Computed values

formula	case	functional	remark	result
amorphous indium gallium zinc oxide with an atomic ratio of In:Ga:Zn = 1:1:4	nearest metal to an H on metal at an O vacancy holding two H (charge 0)	LAK on r²SCAN geometries	such values missed their lab check; a learned potential made the glass; some sites include a lasting rearrangement of the glass	arithmetic mean of the unsigned ⁶⁷Zn quadrupole couplings C_Q (eQV_zz/h) at 5 such zinc sites 14.3 MHz; minimum magnitude of the ⁶⁷Zn quadrupolar coupling constant C_Q over 5 sites where that atom is Zn 9.6 MHz; largest absolute ⁶⁷Zn NQCC (C_Q) of 5 sites with Zn in that position 20.5 MHz; 1σ scatter of absolute ⁶⁷Zn C_Q values over 5 sites occupied by Zn 4.7 MHz
amorphous InZnO_x (In/Zn = 1/5)	nearest metal to an H on metal at interstitial H (charge -1)	r2SCAN	such values missed their lab check; a learned potential made the glass; most sites probably have a lower form	arithmetic mean of the unsigned ⁶⁷Zn quadrupole couplings C_Q (eQV_zz/h) at 8 such zinc sites 21.6 MHz; minimum magnitude of the ⁶⁷Zn quadrupolar coupling constant C_Q over 8 sites where that atom is Zn 7.9 MHz; largest absolute ⁶⁷Zn NQCC (C_Q) of 8 sites with Zn in that position 29.8 MHz; 1σ scatter of absolute ⁶⁷Zn C_Q values over 8 sites occupied by Zn 7.7 MHz
amorphous InGaZnO4 of low density (5.24 g/cm³)	metal atom (of those within 4 Å) whose 1s level changes most at interstitial H (charge +1)	LAK on r²SCAN geometries	such values missed their lab check; a learned potential made the glass; some sites include a lasting rearrangement of the glass	arithmetic mean of the unsigned ⁶⁷Zn quadrupole couplings C_Q (eQV_zz/h) at 14 such zinc sites 33.0 MHz; minimum magnitude of the ⁶⁷Zn quadrupolar coupling constant C_Q over 14 sites where that atom is Zn 13.3 MHz; largest absolute ⁶⁷Zn NQCC (C_Q) of 14 sites with Zn in that position 51.8 MHz; 1σ scatter of absolute ⁶⁷Zn C_Q values over 14 sites occupied by Zn 12.0 MHz; size of the quadrupole coupling C_Q of ⁶⁷Zn (mean over the 4 sites where it's bonded to 3 O) 49.3 MHz; size of the quadrupole coupling C_Q of ⁶⁷Zn (mean over the 10 sites where it's bonded to 4 O) 26.4 MHz
amorphous Ga-Zn oxide (Ga:Zn = 1:2)	nearest metal to an H on metal at interstitial H (charge -1)	HSE06 on r²SCAN geometries	such values missed their lab check; a learned potential made the glass; some sites include a lasting rearrangement of the glass; most sites probably have a lower form	arithmetic mean of the unsigned ⁶⁷Zn quadrupole couplings C_Q (eQV_zz/h) at 6 such zinc sites 22.2 MHz; minimum magnitude of the ⁶⁷Zn quadrupolar coupling constant C_Q over 6 sites where that atom is Zn 17.2 MHz; largest absolute ⁶⁷Zn NQCC (C_Q) of 6 sites with Zn in that position 26.5 MHz; 1σ scatter of absolute ⁶⁷Zn C_Q values over 6 sites occupied by Zn 4.0 MHz